Calculated properties

Q: What does r2SCAN meta-GGA give for ZnBeTe2 (Cmmm)?
A: The density is 5.09 g/cm³, the energy above competing phases is 75 meV/atom and the cohesive energy is 2.89 eV/atom.

Q: What does r2SCAN+rVV10 give for Al$_{4}$Sb$_{2}$Te$_{3}$ (Imm2, no. 44)?
A: The volume is 30.9 Å³ per atom.